DFT results

At the PBE0 level, Cu2GaBSe4 [I-4, tetragonal] (remark: doubtful: it includes the strain energy of another functional's geometry) shows an E_mix (ref. CuGaSe2 and CuBSe2, both I-42d) of 9.282 meV atom⁻¹.